Calculated properties

We ran ωB97X-V on the product complex of the gas-phase ligand exchange NiH(tmeda)Cl + AlH3 → NiH2(tmeda) + AlH2Cl (triplet; tmeda: tetramethylethylenediamine) and found that its Ni-Cl distance (bond that the reaction breaks) is 3.55 Å, its Ni-Cl Mayer bond order (bond that the reaction breaks) is 0.03, its Al-H distance (bond that the reaction breaks) is 1.69 Å, its Al-H Mayer bond order (bond that the reaction breaks) is 0.64, its Ni-H distance (bond that the reaction forms) is 1.78 Å and its Ni-H Mayer bond order (bond that the reaction forms) is 0.31.
We ran r2SCAN ΔSCF on r2SCAN+rVV10 geometries on a Sb atom (in C2H5OSb; bonded to O, and to 2 O of the surface) of the adsorbed product of the step O-H* + O-Sb(OEt)2* → (O)2Sb(OEt)* + EtOH (earlier: Sb(OEt)3 binds at O-H and loses OEt as EtOH) on a-SiO2 (4.1 OH/nm²) (adsorbate coverage of 0.69 per nm²) (remark: its lab check passed, but had no case like this; one small patch, and a learned potential made the glass; the surface is metastable, as it has a lower form; its calibration, in a metal, may not carry over; the product may have lower forms; less sure, as electrons probably drifted into a level that the hole pulls down) and found that its core-level Sb 3d5/2 binding energy (from the vacuum level of the adsorbate-free surface, calibrated to one measured line) is 536.39 eV.
When a freestanding (101)-oriented Hf0.5Zr0.5O2 thin film 8 cation layers thick, cut from the ferroelectric orthorhombic Pca2_1 phase (polar axis: c, cation order: alternating Hf/Zr planes, added O (as peroxide): 1 per face per 37 Å² cell) is calculated with r2SCAN+rVV10 (remark: not checked against measurements; includes the effect of the field from its faces' net charge; it may have no barrier to the lower form; only metastable), the excess stress per face along the cell's 5.04 Å edge (positive if tensile) is -3.64 N/m, the excess stress per face perpendicular to the cell's 5.04 Å edge (positive if tensile) is 3.07 N/m and the magnitude of the shear excess stress per face along the cell's 5.04 Å edge is 0.35 N/m.
We ran TASK on r2SCAN geometries on bulk AlP (F-43m) in which 3.12% of the phosphorus sites are occupied by oxygen (impurity density 7.6×10²⁰ cm⁻³) (neutral impurities periodically arranged on sites of 3m symmetry, undoped crystal's r2SCAN cell dimensions, no spin-orbit interaction) (remark: not checked against measurements) and found that its magnetic moment per dopant is 1 μB, its magnetic moment on O is 0.04 μB and its magnetic moment on O's neighbors is 0.22 μB.